| Compound | System | Theory | Remark | qB(reacting Si, TS) from Bader charge analysis [e] | qB(reacting O, TS) from Bader charge analysis [e] | qB(reacting H, TS) from Bader charge analysis [e] |
|---|---|---|---|---|---|---|
| amorphous SiO2 with 4.1 OH/nm² | reaction benzotriazole → C6H4N3* + H* (by N-H scission, opening one of the surface's Si-O bonds), supercell area of 1.45 nm² | r2SCAN+rVV10 | one patch of a glass that a learned potential made; the slab has a lower form | 3.30 | -1.55 | 0.59 |